Simulation summary

Q: What does r²SCAN give for Sc on Ga's site in Ga7AlAs8 (F-43m) (an ordered alloy, on the 24g site with 4 As neighbours at a mean 2.46 Å)?
A: The Bader charge of the Sc atom (defect charge 0) is 1.67 e.

Task: estimate the r2SCAN+rVV10 result for polar Pca2₁ Hf0.5Zr0.5O2 with cation-site Ga and anion-site F fractions of 3.12% and 1.56% respectively (stress-free, one quasi-random Zr16Hf15GaO63F cell) (remark: not checked against measurements).
Answer: Hill bulk modulus 212 GPa and Hill shear modulus 110 GPa

Q: What does PBE0-D3(BJ)//ωB97X-D3(BJ) give for the gas-phase protolysis SiH(N(CH3)2)(OH)2 + H2O → Si(N(CH3)2)(OH)3 + H2?
A: The reaction enthalpy at 298 K is -101.5 kJ/mol.

Task: estimate the HSE06 at r2SCAN's lattice result for the O-Y pair (OF–YCa) in fluorite CaF2 (charge 0, C3v symmetry, local vibrational mode: the highest of 2, mainly a stretch of Y-O).
Answer: harmonic wavenumber 571 cm-1

Q: What does rev-vdW-DF2 give for an ordered monolayer of the alkene C20H40 (Si-H* + R-CH=CH2 → Si-CH2CH2R*, R = octadecyl) on Si(110), with one H on each top Si atom (4.79 molecules per nm², 2 per cell) (remark: not checked against measurements)?
A: The reaction energy per molecule (from the uncoated surface and the gas, negative if favourable) is -2.81 eV and the reaction energy per area (from the uncoated surface and the gas, negative if favourable) is -13.5 eV/nm².

Task: estimate the r2SCAN ΔSCF on r2SCAN+rVV10 geometries result for a surface O atom (bonded to Hf, and to C of the adsorbate; accepting an H bond from O; 0.2 Å above the adsorbate-free surface's top heavy atom) beside reacted hexafluorobutadiene (split into F (on Hf) and C4F5 (on O)) on hydroxylated monoclinic HfO2(-111) slab carrying 2.3 terminal OH groups, 2.3 bridging OH groups and 2.3 H2O molecules per square nanometer of surface (coverage 0.76 per nm²) (remark: its lab check passed, but had no case like this; other products may be lower).
Answer: core-level O 1s binding energy (from the vacuum level of the adsorbate-free surface, calibrated to one measured line) 536.72 eV, core-level O 1s binding-energy shift (relative to the substrate's own line) 1.98 eV, initial-state part of the O 1s shift (relative to the substrate's own line) 1.05 eV and final-state (screening) part of the O 1s shift (relative to the substrate's own line) 0.93 eV

Q: What does r2SCAN on HSE06 geometries give for the Al-H pair (Al_Si–H_i) in ZrSiO4 (No. 141) (charge +1, spin 1/2, about C1 symmetry, nucleus: O with 1 Si at 1.64 Å and 2 Zr at 2.19 to 2.32 Å, 2.79 Å from the atom with the most spin)?
A: The quadrupole coupling eQVzz/h of ¹⁷O is -2.12 MHz and the net spin on the atom (in its Voronoi cell) is 0.033 electrons.

Task: estimate the rev-vdW-DF2 result for the band of the Si-O stretch of O bonded to Hf and Si (mixed with the Hf-O stretch of O bonded to Hf and Si; one mode per cell) at the reacting site before the step O-HfCl3* + Me2NNH2 → O-HfCl2(NHNMe2)* + HCl (earlier: HfCl4 binds at O-H and loses Cl as HCl) on α-cristobalite SiO2(101) with a single-silanol density of 4.9 nm⁻² (1.6 nm² cell) (remark: not checked against measurements).
Answer: infrared intensity (per cell, field normal to the surface) 410 km/mol